[MACE-MPA-0+D3(BJ) (machine-learned potential)] cubic Ba3SiO5 (P-43m): ΔHf = -3.0 eV per atom
[PET-OMAD-S (machine-learned potential)] rhombohedral Ba2AgP (R-3m): ΔHf = -0.6 eV per atom
[r2SCAN meta-GGA] Ba3La4O9 (R3): ΔHf = -3.3 eV per atom
[r2SCAN meta-GGA] tetragonal Cu2InAuSn2 (P-4m2): ΔHf = 0.0 eV per atom
[rMS-RPBEl] LaNiAl3 (I-4m2): ΔHf = -0.4 eV per atom
[r2SCAN+D3(BJ)-ATM] rhombohedral BaSrPtZn (R3m): ΔHf = -0.6 eV per atom
[HSE06 hybrid DFT] tetragonal SrZn2GaSi (I4mm) (remark: doubtful: it includes the strain energy of another functional's geometry): ΔHf = -0.4 eV per atom
[r2SCAN+D3(BJ)] monoclinic YSc2AlInN5 (Cm) (remark: doubtful: it includes the strain energy of another functional's geometry): ΔHf = -1.5 eV per atom
[r2SCAN meta-GGA] rhombohedral SnHgS2 (R3m): ΔHf = -0.2 eV per atom
[r2SCAN meta-GGA] monoclinic In2TaNbO8 (P2): ΔHf = -2.6 eV per atom
[GGA-PBEsol] rhombohedral KLi2As (R3m): ΔHf = -0.6 eV per atom
[WC] orthorhombic MgCd2HgSe4 (Amm2) (remark: doubtful: it includes the strain energy of another functional's geometry): ΔHf = -0.6 eV per atom
[HSE06 hybrid DFT] cubic TaHfWMo (F-43m) (remark: doubtful: it includes the strain energy of another functional's geometry): ΔHf = 0.1 eV per atom
[HSE06 hybrid DFT] tetragonal Sc4AsS4 (I4/m): ΔHf = -2.0 eV per atom
[GGA-PBEsol] TaMoInC (P-3m1): ΔHf = -0.3 eV per atom
[AM05] tetragonal MgNiSi (P4/nmm): ΔHf = -0.4 eV per atom
[r2SCAN meta-GGA] tetragonal Au2GaBS4 (I-4): ΔHf = -0.3 eV per atom
[HSE06 hybrid DFT] monoclinic Nb4Co3Ir5 (P2/m) (remark: doubtful): ΔHf = -0.4 eV per atom
[GGA-PBEsol] hexagonal TiCu2 (P6/mmm): ΔHf = -0.1 eV per atom
[GGA-PBEsol] rhombohedral Ca2Ni3As (R-3m): ΔHf = -0.4 eV per atom
[GGA-PBEsol] tetragonal HfTiNbZn (P4mm): ΔHf = -0.1 eV per atom
[BEEF-vdW] monoclinic ZrSnTaSe4Te2 (Cm): ΔHf = -0.7 eV per atom
[rev-vdW-DF2] orthorhombic CaSn2Se2S (Amm2): ΔHf = -1.1 eV per atom
[GGA-PBEsol] tetragonal FrNa2TaO4 (I-42m): ΔHf = -2.2 eV per atom
[revTPSS] InAlPSb (Pm): ΔHf = -0.1 eV per atom
[WC] trigonal In4P3Sb (P3m1): ΔHf = -0.1 eV per atom
[r2SCAN meta-GGA] tetragonal Au2InAlSe4 (I-4): ΔHf = -0.5 eV per atom
[MACE-MPA-0 (machine-learned potential)] monoclinic InAl7N5As3 (Pm): ΔHf = -0.6 eV per atom
[r2SCAN meta-GGA] cubic CaZrF6 (Fm-3m): ΔHf = -4.1 eV per atom
[SevenNet-l3i5 (machine-learned potential)] tetragonal KBiF4 (I41/amd): ΔHf = -2.7 eV per atom
[GGA-PBEsol] TiFeCoGa (F-43m): ΔHf = -0.5 eV per atom
[GGA-PBEsol] rhombohedral PbHfO3 (R3m): ΔHf = -2.6 eV per atom